{"compound": "(101) surface of α-cristobalite SiO2 with 4.9 Q³ silanols/nm²", "system": "band of the bend of OH bonded to Hf and Si (one mode per cell) at the reacting site before the step O-HfCl3* + HCOOH → O-HfCl2(O2CH)* + HCl (earlier: HfCl4 binds at O-H and loses Cl as HCl), 1.6 nm² cell", "method": "DFT (PBEsol)", "remark": "not checked against measurements; rough, from few k-points", "in-plane IR intensity per cell (x + y) [km/mol]": 110}
{"compound": "β-Si3N4(0001) surface terminated with 6.0 NH2 and 6.0 NH per nm²", "system": "band of the scissor of NH2 bonded to Si (one mode per cell) at the reacting site before the step N-H* + SiHCl3 → N-SiHCl2* + HCl, 1.5 nm² cell", "method": "DFT (PBEsol)", "remark": "not checked against measurements; rough, from few k-points", "in-plane IR intensity per cell (x + y) [km/mol]": 6.0}